Task: estimate the r2SCAN meta-GGA result for SrNbF7 (P21/m).
Answer: phonon free energy F$_{ph}$(50 K) 54 meV/atom, phonon free energy F$_{ph}$(100 K) 51 meV/atom, phonon free energy F$_{ph}$(200 K) 39 meV/atom, phonon free energy F$_{ph}$(298 K) 17 meV/atom, phonon free energy F$_{ph}$(600 K) -86 meV/atom and phonon free energy F$_{ph}$(1000 K) -280 meV/atom

Q: What does r2SCAN meta-GGA give for Ag$_2$FO$_3$P (C2/c, no. 15)?
A: The phonon free energy F$_{ph}$(50 K) is 66 meV/atom, the phonon free energy F$_{ph}$(100 K) is 61 meV/atom, the phonon free energy F$_{ph}$(200 K) is 44 meV/atom, the phonon free energy F$_{ph}$(298 K) is 18 meV/atom, the phonon free energy F$_{ph}$(600 K) is -97 meV/atom and the phonon free energy F$_{ph}$(1000 K) is -303 meV/atom.